DFT results

With r²SCAN, we obtain for a neutral At vacancy (site 1 of 4) in CdAt3 (space group C2) (32-atom cell, Cd-rich) a defect formation energy of 1.46 eV. Calculations on a (100) film of Y2Pd2In (thickness ≈ 8 Å, Pt substituted for the outermost Pd) with vdW-DF2 yield a density of states within about 0.2 eV of the Fermi level of 0.728 states/eV per atom. With r2SCAN+rVV10, we obtain for SbSe2 (space group P-3m1) a volume of 26.5 Å³ per atom. Calculations on the (100) surface plane of Ba2CuO3 (space group Immm) (9.4 Å thick film) with r2SCAN+rVV10 yield a density of states within about 0.2 eV of the Fermi level of 0.241 states/eV per atom. Calculations on neutral interstitial iodine in Ra2AsI (space group R-3m) (28-atom supercell) with GGA-PBEsol yield a net spin moment of the cell of 1 μB. Calculations on the (100) surface plane of Nb3Ru4Cu (space group I4/mmm) (6.6 Å thick film) with HISS yield a calculated band gap of 0.00 eV. With optPBE-vdW, we obtain for Sc substituting for Hf in HfPtNiZn (space group I-4m2) (1 in 8) (remark: doubtful: it includes the strain energy of another functional's geometry) a substitution energy of -0.28 eV. With GGA-PBEsol, we obtain for a neutral Al-on-In antisite in InAl3AsSb3 (space group Amm2) (32-atom cell, from the pure elements) a defect formation energy of -0.17 eV.